First-principles data

| compound | space group | system | theory | remark | result | experiment |
|---|---|---|---|---|---|---|
| orthorhombic Ni10Si2SeS3 | Amm2, #38 | - | PBEsol+DMFT | - | max. long-lived d moment (PM state) 0.087 Bohr magnetons; maximum instantaneous local moment of a d shell 1.030 Bohr magnetons; quasi-particle mass in units of the bare band mass 1.327 | - |
| triclinic FeCl3 | P1, #1 | - | rVV10 | - | maximum atom-resolved spin moment 3.566 Bohr magnetons | FeCl3 (R-3): ordered moment = 4.3 μB (for Fe, 4.2 K) |
| orthorhombic KLaTi2O6 | Imm2, #44 | neutral K_La defect, 40-atom supercell | GGA-PBEsol | doubtful | net spin magnetization integrated over the cell 0.198 Bohr magnetons; maximum atom-resolved spin moment 0.014 Bohr magnetons | - |
| tetragonal Pt2Co2SiGe | P4mm, #99 | Ni_Co defect, doped with 25% nickel | r²SCAN | doubtful | net spin magnetization integrated over the cell 0.091 Bohr magnetons; maximum atom-resolved spin moment 0.043 Bohr magnetons | - |
| monoclinic NbTi2Se6 | C2/m, #12 | - | rVV10 | - | volume 23.2 Å³ per atom | - |
| Ba3Sn2BiO9 | P-3m1 | neutral Ba vacancy (site 2 of 2), 30-atom cell, from the pure elements | MACE-MPA-0 (machine-learned potential) | - | formation energy E_f 7.54 eV | - |
| Ti5NbCN5 | P3m1 | neutral Ti vacancy (site 5 of 5), 48-atom cell | GGA-PBEsol | - | density of states N(E) averaged over approximately EF ± 0.4 eV 0.346 states/eV per atom | - |
| Ti2RhPdGa2 | P-6m2 | neutral Rh-on-Ga antisite (next to 3 Pd, 2 Rh and 6 Ti), 36-atom cell, from the pure elements | PET-OMat-S (machine-learned potential) | - | formation energy E_f 0.61 eV | - |
| chalcopyrite CuGaS2 | I-42d, #122 | Pd_Cu defect, 1 out of 8 | DD-PBE0 | - | net spin magnetization integrated over the cell 1 Bohr magnetons; maximum atom-resolved spin moment 0.458 Bohr magnetons | - |
| monoclinic Sr2Sn3O8 | C2/m, #12 | (110) face, 16.7 Å thick film | HSE | - | calculated energy gap 3.60 eV | - |
| HfGe3Si2N8 | R3m | neutral N vacancy (next to 2 Ge and 2 Si), 28-atom cell, from the pure elements | r2SCAN+SOC | doubtful: it includes the strain energy of another functional's geometry | formation energy E_f 3.61 eV | - |
| hexagonal NiO2 | P6_3mc, #186 | isolated sheet, 2 monolayers | optPBE-vdW | - | directional harmonic mean hole mass ⟨1/mh*⟩⁻¹ 3.147 mₑ | - |
| monoclinic Ag2HgSnS3Te | Cm, #8 | (010) face, 16.3 Å thick film | SevenNet-l3i5+D3(BJ) (machine-learned potential) | - | E_surf 0.42 J/m^2 | - |
| Sc2HfGe2 | P4/mbm | (100) surface, 3.6 Å film | HSE | - | vacuum work function 3.55 eV | - |
| triclinic Mn2CuAs2O8 | P-1, #2 | - | HSE | - | calculated energy gap 2.41 eV | - |
| tetragonal MgPtGa3 | I4mm, #107 | (100) face, 7.6 Å thick film | GGA-PBEsol | doubtful | density of states N(E) averaged over approximately EF ± 0.2 eV 0.376 states/eV per atom | - |
| 8H-ZnS | - | Nb_Zn defect (site 2 of 4), 1 out of 24 | BEEF-vdW | doubtful: the moment doesn't fit the electron count, so bands are partly filled on this k-mesh | net spin magnetization integrated over the cell 1.5 Bohr magnetons; maximum atom-resolved spin moment 0.971 Bohr magnetons | - |
| trigonal Ge2SSe | P3m1, #156 | neutral V_Ge defect (site 5 of 6), relative to the pure elements, supercell of 48 atoms | DFT-LDA | doubtful: it includes the strain energy of another functional's geometry | formation energy E_f 0.41 eV | - |
| rhombohedral Y8GaP3Se4 | R-3m, #166 | neutral Se_P defect, 32-atom supercell | HSE | - | density of states N(E) averaged over approximately EF ± 0.4 eV 0.261 states/eV per atom | - |
| Pd2Cu2InSn | I4mm | (100) surface, 3.8 Å film | GGA-PBEsol | - | density of states N(E) averaged over approximately EF ± 0.2 eV 0.442 states/eV per atom | - |
| BaCaCdPAs | Cmc21 | (100) surface, 4.4 Å film | GGA-PBEsol | - | conduction band minimum below the vacuum level 1.78 eV | - |
| trigonal Zr2Ni4GaSb | P-3m1, #164 | neutral V_Ga defect, 32-atom supercell | HSE | - | density of states N(E) averaged over approximately EF ± 0.4 eV 0.431 states/eV per atom | - |
| PtAg3 | Pm-3m | Lu substituting for Pt, 1 in 8 | GGA-PBEsol | - | power reflection coefficient at 589 nm 65.43 %; optical constant n at 589 nm 1.840; optical extinction coefficient at a wavelength of 589 nm 3.637; optical constant n at 193 nm 1.259; optical extinction coefficient at a wavelength of 193 nm 1.420 | - |
| Sb2SnSe5 | P1 | neutral Sb vacancy (site 1 of 2), 32-atom cell | HSE06+D3(BJ) | - | calculated energy gap between occupied and unoccupied states 1.049 eV; net spin magnetization integrated over the cell 1 Bohr magnetons; maximum atom-resolved spin moment 0.375 Bohr magnetons | - |
| tetragonal Ca3Mg2Al | P4/mmm, #123 | - | PET-MAD-S 1.6 (machine-learned potential) | - | volume 29.6 Å³ per atom | - |
| cubic FePd7 | Fm-3m, #225 | Ni_Fe defect, 1 out of 4 | r²SCAN | - | length of lattice vector a 7.768 Å; mean distance between the dopant and its 12 nearest neighbours 2.753 Å; ΔV/V (per-atom volumes) -0.279 % | - |
| Pb3SnTe4 | R-3m | Se substituting for Te (next to 3 Pb and 3 Sn), 1 in 16 | SCAN | doubtful: it includes the strain energy of another functional's geometry | substitutional energy -0.32 eV | - |
| tetragonal LaRu2GeSi | I4mm, #107 | neutral V_La defect, 25-atom supercell | HSE | - | density of states N(E) averaged over approximately EF ± 0.4 eV 0.339 states/eV per atom | - |
| rhombohedral NaAgF6 | R-3, #148 | Mg_Na defect, 1 out of 4 | GGA-PBEsol | - | substitutional energy -3.55 eV | - |
| monoclinic Pb5SnS6 | P2/m, #10 | (110) face, 10.8 Å thick film | HSE | - | conduction band minimum below the vacuum level 3.80 eV | - |
| monoclinic Cd2Sn2As3Sb | C2, #5 | Se_As defect (site 1 of 2), 1 out of 12 | DFT-LDA | doubtful: it includes the strain energy of another functional's geometry | substitutional energy -0.23 eV | - |
| chalcopyrite CdSnAs2 | - | In_Cd defect, 1 out of 8 | GGA-PBEsol | doubtful: the k-mesh, or the interpolation on it, may be too coarse | length of lattice vector a 6.175 Å; c-axis length 11.86 Å | - |